Computed values

antiperovskite GeOSr3 (space group Pnma), (100) surface, 3.5 Å thick film | PET-OMAD-S (machine-learned potential) | surface energy: 0.63 J/m2
Bi2O5Sr2 (space group P2_1/c) | r2SCAN | lattice constant a: 7.175 Å | lattice constant b: 7.033 Å | lattice constant c: 6.306 Å